DFT results

[HSE06 on r²SCAN+rVV10 geometries] magnesium-substituted bulk Al0.75Sc0.25N in the graphite-like hexagonal phase (sheets held planar, 12.5% of cations substituted, compensated by removing 4.17% of the nitrogen), σ = 0, single SQS configuration, Al30Sc12Mg6N46 (remark: this method missed its lab check): theoretical bandgap (counting any defect levels) = 1.5 eV
[LDA] tetragonal (P42/nmc) ZrO2 doped with 37.5 at.% Sn (cation basis), σ = 0, single SQS configuration, Zr20Sn12O64 (remark: the same calculation in r2SCAN+rVV10 missed its lab check; the monoclinic phase is strongly distorted): total energy difference with respect to the monoclinic polymorph = 26.4 meV per formula unit